First-principles data

Q: What does DD-PBE0 give for Si on a Hf site at the (-111) twin boundary of monoclinic HfO2 (charge state 0, one solute atom per 1.32 nm²) (remark: not checked against measurements)?
A: The ΔW_sep per solute atom (Rice-Wang), solute at the most stable site of either fracture surface, negative for embrittlement is 0.08 eV.

Task: estimate the HSE06 ΔSCF on r2SCAN+rVV10 geometries result for a surface Si atom (bonded to O and 2 C, and to O of the adsorbate; 1.7 Å below the adsorbate-free surface's top heavy atom) beside reacted butanal (turned into C5H11O (with CH3 from the slab, on Si)) on amorphous SiO2 with 2.1 OSiMe3 and 2.1 OH per nm² (coverage 0.69 per nm²) (remark: its lab check passed, but had no case like this; one small patch, and a learned potential made the glass; the surface is metastable, as it has a lower form; other products may be lower).
Answer: Si 2p3/2 core-level binding energy (CLBE, from the surface's pre-adsorption vacuum level, aligned to one measured peak) 106.21 eV and Si 2p3/2 binding energy shift relative to the substrate peak -2.21 eV

Task: estimate the RPBE result for an isolated Ag adatom on Rh(111) (remark: the same calculation in r2SCAN+rVV10 missed its lab check on barriers).
Answer: Ed (hopping, easiest direction) 0.068 eV

Q: What does r2SCAN+rVV10 on r2SCAN geometries give for Ag interstitial in a-SiBCN with 8% H (q = +1, EF = Eg/2 above the VBM, average of the lowest-energy sites of all cells) (remark: not checked against measurements; the glass is a bond-switching model; the guest binds to a flaw of the glass in some cells; the glass settled further in some cells)?
A: The solution energy relative to bulk Ag is 1.09 eV and the solution energy (atomic Ag reference) is -2.08 eV.

Task: estimate the HSE06 result for Cr on the Al site (Cr_Al) in alpha-alumina [R-3c] (charge +2, spin 1/2, about C1 symmetry, nucleus: O with 1 Cr at 1.78 Å and 3 Al at 1.92 to 2.16 Å, 1.78 Å from the atom with the most spin).
Answer: ¹⁷O hyperfine coupling (Axx + Ayy + Azz)/3 4.11 MHz, uniaxial hyperfine constant b of the oxygen-17 nucleus (A∥ = a + 2b) -12.9 MHz, electric quadrupole interaction constant eQV_zz/h of O-17 -3.34 MHz, EFG asymmetry (Vxx − Vyy)/Vzz 0.60, Voronoi spin population of the atom -0.019 electrons and atomic s spin population ρs (PAW sphere) -0.001 electrons

Task: estimate the PBE0-D3(BJ) on r2SCAN+rVV10 geometries result for one triplet O2 molecule in B-doped silica glass with B/Si = 4/15 (simulated as Si30B8O72) (energetically preferred site in one glass model, centered 3.15 Å from the nearest atom of the unperturbed network, closest approach O–O at 3.07 Å) (remark: not checked against measurements; the glass is a bond-switching model; the search can miss sites where the gas takes an electron or reacts).
Answer: E(host + dissolved gas) − E(host) − E(free gas) -0.22 eV

Task: estimate the LDA + Kubo-Greenwood on PBEsol geometries result for randomly distributed substitutional Pd on Ru sites in ruthenium [P6_3/mmc] (3.1 defects per 100 lattice sites, static lattice, directionally averaged).
Answer: residual (zero-temperature) resistivity 5.8 μΩ·cm and ratio of residual resistivity ρ0 to defect content 1.9 μΩ cm per % of sites

Q: What does ωB97M-V without VV10//ωB97X-D3(BJ) give for gaseous Ge(NH2)(dmamp) (name: amido(1-dimethylamino-2-methyl-2-propoxo)germanium) (remark: not checked against measurements)?
A: The static isotropic electronic polarizability α_iso is 19.3 Å³.

Task: estimate the LAK on r2SCAN geometries result for an In atom (bonded to 6 O; 3.97 Å from the defect) at interstitial H (charge +1; as a hydroxyl; nearest metals In at 2.7 Å, In at 2.7 Å, In at 2.7 Å, In at 3.2 Å and In at 3.2 Å) in a-In–Ga–Zn–O with cation ratio In:Ga:Zn = 10:1:1 (remark: such values missed their lab check, which had only other elements; a learned potential made the glass; the structure isn't a minimum in HSE06).
Answer: quadrupole coupling constant C_Q of ¹¹⁵In 215 MHz

Task: estimate the PBEsol on r2SCAN+rVV10 geometries result for a tetragonal PbZr0.5Ti0.5O3(001) film (space group P4mm) between two short-circuited SrO-terminated SrVO3(001) electrodes (17 cation monolayers, terminated by (Zr,Ti)O2 planes, ordered alloy, strained cubic perovskite SrVO3 fitted to the film, sharp single-domain model) (remark: the same calculation in HSE06 missed its lab check; sensitive to spin; carriers spilled into the film in r2SCAN+rVV10, so barriers and fields reflect a pinned band edge, not the interface).
Answer: n-type SBH (polarization away from the interface) 1.34 eV, n-type Schottky barrier with polarisation pointing towards the interface -0.33 eV, Φp (P pointing away from the interface) 1.09 eV and hole barrier height for polarization directed toward the interface 2.76 eV

Q: What does HISS give for a Pt interstitial (Pt_i) in zinc blende gallium arsenide [F-43m] (total magnetization (μB): 1 for q = +1, 0 for q = 0) (remark: this method missed its lab check)?
A: The (+/0) level relative to the valence band maximum is 0.38 eV and the (+/0) level's depth below the conduction band minimum is 1.34 eV.

Task: estimate the r2SCAN + T-matrix and Boltzmann transport result for Ta on the Al site (Ta_Al) in aluminum antimonide [F-43m] (defect conc. 1E20/cm³, zero charge, 2 unpaired e⁻) (remark: this method missed its lab check; leaves out scattering by the defect's spin or reorientation).
Answer: lattice thermal conductivity reduction at 300 K 63 % and excess thermal resistivity at 300 K 27 m K/kW